{"formula": "monoclinic Ta₃MoNi₂B₄", "sg": "Cm, #8", "xc": "r²SCAN", "work of adhesion to sapphire(0001) by r2SCAN [J/m²]": 3.53, "wetting ratio with sapphire(0001) by r2SCAN": 0.42}
{"formula": "Pnma YF3(010) on R-3m RbNdO2(10-14)", "xc": "r2SCAN+rVV10", "work of separation [J/m²]": 0.622, "shortest distance across [Å]": 2.08, "interface dipole [eV]": 1.84}
{"formula": "γ′-Ni₃Al", "sg": "Pm3̄m, #221", "xc": "r²SCAN", "density [g/cm³]": 7.69, "energy above competing phases [meV/atom]": -34, "cohesive energy [eV/atom]": 4.81, "states at Fermi level [per eV per atom]": 0.51, "experiment": "density 7.5 g/cm³, cohesive energy 4.62 eV per atom (L1_2)"}
{"formula": "SrS(100)/KAuO₂(010)", "xc": "r2SCAN+rVV10", "work of separation [J/m²]": 0.234, "shortest distance across [Å]": 3.10, "interface dipole [eV]": 0.548}
{"formula": "Ir(001) on CaO(001) (rock salt structure)", "xc": "r2SCAN+rVV10 with HSE06 band edges", "electron barrier [eV]": 2.68}
{"formula": "rhombohedral Ga₂O₃(0001)/cubic BN(111)B", "xc": "r2SCAN+rVV10 with HSE06 band edges", "valence offset (film less substrate) [eV]": -4.14, "conduction offset (film less substrate) [eV]": -5.29}
{"formula": "monoclinic Lu₂HfTi₃Ga₃N₃", "sg": "Cm, #8", "xc": "r²SCAN", "net moment [μB per atom]": 0.00}
{"formula": "MgSb₂O₆(100)/cubic GaN(110)", "xc": "r2SCAN+rVV10 with HSE06 band edges", "valence offset (film less substrate) [eV]": -1.02, "conduction offset (film less substrate) [eV]": -0.747}
{"formula": "tetragonal NaBaTiSbO₆", "sg": "P4/nmm, #129", "xc": "r²SCAN", "bulk modulus [GPa]": 148}
{"formula": "cubic CdS(110)/As₂S₃(010)", "xc": "r2SCAN+rVV10 with HSE06 band edges", "valence offset (film less substrate) [eV]": 0.161, "conduction offset (film less substrate) [eV]": -0.434}
{"formula": "YSb(100)/Co₂FeAl(100)", "xc": "r2SCAN+rVV10", "work of separation [J/m²]": 2.29, "shortest distance across [Å]": 2.45, "contact potential [eV]": -0.110}
{"formula": "Zr(101̄0)/AlGaN₂(010) [wurtzite (10-10)]", "xc": "r2SCAN+rVV10", "shortest distance across [Å]": 2.04, "interface dipole [eV]": -0.736}